DFT results

With Boltzmann equation in r2SCAN, we obtain for Al2 Ge1 Mg1 N4 (I4̄2m, #121) a share of the lattice thermal conductivity that is tunnelling between modes at 300 K by the Boltzmann equation in r2SCAN of 0.00 %, a ratio of the best direction's lattice thermal conductivity to the worst's at 300 K by the Boltzmann equation in r2SCAN of 1.04, a lattice thermal conductivity in its worst direction at 300 K by the Boltzmann equation in r2SCAN of 89.98 W/(m K), a mean width of the phonons, as a share of their frequency, in r2SCAN at 300 K of 0.3 % and a mean lattice thermal conductivity at 300 K by the Boltzmann equation in r2SCAN of 92.38 W/(m K).

Calculations on the (01-18) surface of Sb8Te3 (R-3m) with r2SCAN+rVV10 yield a surface energy of 0.5 J/m².

Calculations on the (101̄2) surface plane of BaGa₁₂O₁₉ (barium hexagallate) (P6₃/mmc, #194) with r2SCAN+rVV10 yield a surface energy of 1.7 J/m².

Calculations on LaZnGa₃ intermetallic (I4mm, #107) (spin-orbit: if heavy) with isotropic Eliashberg theory in r2SCAN yield a superconducting temperature by isotropic Eliashberg theory in r2SCAN, with any correction for spin-orbit coupling of 0.0 K.

Calculations on stannite Cu₂HgGeTe₄ with Boltzmann equation in r2SCAN+rVV10 yield a share of the lattice thermal conductivity that is tunnelling between modes at 300 K by the Boltzmann equation in r2SCAN of 3.03 % and a mean width of the phonons, as a share of their frequency, in r2SCAN with dispersion forces at 300 K of 2.1 %.

Calculations on Mn3 O12 Se4 (P1̄, #2) with r2SCAN+U+rVV10 yield a bulk modulus of 29 GPa.

Calculations on zinc manganese palladium oxide (Zn₂MnPd₂O₈) (C2/m, #12) with r2SCAN, with HSE06's ε∞ yield a static permittivity of 13.

With r2SCAN+rVV10, we obtain for As1 Sc3 Te3 (Pm3̄m, #221) a density of 5.31 g/cm³, an energy above competing phases of 138 meV/atom, a cohesive energy of 4.67 eV/atom and a states at Fermi level of 0.20 per eV per atom.

With r2SCAN, we obtain for scandium copper silicide (ScCuSi) (Pnma, #62) a bulk modulus of 121 GPa.

Calculations on yttrium thorium nitride (YThN₂) (P4/mmm, #123) with r2SCAN yield a shear modulus of 103 GPa and a Young's modulus of 258 GPa.

With Boltzmann equation in the hybrid HSE06, we obtain for rubidium lithium selenide (RbLiSe) (P4/nmm, #129) a share of the lattice thermal conductivity that is tunnelling between modes at 300 K by the Boltzmann equation in HSE06 of 4.91 %, a ratio of the best direction's lattice thermal conductivity to the worst's at 300 K by the Boltzmann equation in HSE06 of 1.92, a lattice thermal conductivity in its worst direction at 300 K by the Boltzmann equation in HSE06 of 1.11 W/(m K), a mean width of the phonons, as a share of their frequency, at 300 K by the Boltzmann equation in HSE06 of 3.46 % and a mean lattice thermal conductivity in HSE06 at 300 K of 1.79 W/(m K).

Calculations on the (131) surface plane of plutonium ruthenium boride (PuRuB₄) (Cmmm, #65) with r2SCAN yield a surface energy of 2.4 J/m².